Calculated properties

| Formula | System | Theory | Remark | Quadrupole coupling C_Q of ¹¹⁵In [MHz] |
|---|---|---|---|---|
| low-density amorphous structure of InGaZnO4 at 5.24 grams per cubic centimetre | In atom (bonded to 4 O; to 5 O without the defect; 2.39 Å from the defect) at an O vacancy (charge +2; the missing O was bonded to 2 In and 2 Zn; nearest metals In at 2.4 Å, Zn at 2.4 Å, Zn at 2.5 Å, In at 2.7 Å and Ga at 3.4 Å) | LAK on r2SCAN geometries | such values missed their lab check, which had only other elements; a learned potential made the glass | -250 |